| Formula | Symmetry | System | Functional | Result |
|---|---|---|---|---|
| (100) Ru2LaB2 surface | Fddd, no. 70 | - | r2SCAN+rVV10 | surface energy per unit area 2.21 J/m^2 |
| NaCaSbO4 | Pnma | - | DFT (r2SCAN) | net magnetization 0.00 Bohr magnetons per atom |
| Cu2Li4SbAsS8 | P-4, no. 81 | - | DFT (r2SCAN) | ρ 3.12 g/cm³; E_hull (compound itself excluded from the hull) 14 meV atom⁻¹; cohesive energy E_c 3.44 eV per atom |
| Hf3ScN4 | P6_3/mmc, no. 194 | - | DFT (r2SCAN) | bulk elastic modulus 259 GPa |
| Be2Sr3O3Te2 | R32, no. 155 | - | QSGW with the vertex | fundamental gap from vertex-corrected quasiparticle self-consistent GW 4.52 eV; lowest direct QP bandgap (QSGW incl. vertex correction) 4.71 eV |
| Pr3Sm2Ge3 | I4cm | - | DFT (r2SCAN) | ρ 7.09 g/cm³; E_hull (compound itself excluded from the hull) 56 meV atom⁻¹; density of states at the Fermi level 0.84 per eV per atom |
| NaBaSnTaO6 | P42/mmc | - | hybrid DFT (HSE06) | theoretical minimum direct energy gap 5.48 eV; ρ 7.03 g/cm³; E_hull (compound itself excluded from the hull) 12 meV atom⁻¹ |
| Cu2Li4AsP | Pmn2_1, no. 31 | - | DFT (r2SCAN) | volume 17.2 Å^3/atom |
| In4Li3N4 | R3m, no. 160 | - | DFT (r2SCAN) | Wulff area ratio A_{hkl}/A_total for the dominant form 66 %; equilibrium crystal shape (ECS) elongation 1 |
| TiNi5Te2 | I4/mmm | (001) surface, no spin | DFT (r2SCAN) | surface energy per unit area 0.08 J/m^2 |
| ScGeAsO6 | P312, no. 149 | - | r2SCAN+rVV10 | CBM effective mass 1.10 m_e |
| ZrGeO3 | R-3, no. 148 | - | hybrid DFT (HSE06) | theoretical band gap E_g 2.91 eV |
| TaSc4N5 | Immm, no. 71 | - | DFT (r2SCAN) | ΔH_f -2.03 eV per atom |
| AlBe6Cd8LiTe16 | P-4, no. 81 | - | r2SCAN+rVV10 | net magnetization 0.00 Bohr magnetons per atom |
| GaCsSb4Si2Se12 | Cc, no. 9 | - | r2SCAN+rVV10 | ΔH_f -0.52 eV per atom |
| gamma-tristrontium tungstate | - | - | hybrid DFT (HSE06) | theoretical minimum direct energy gap 4.60 eV |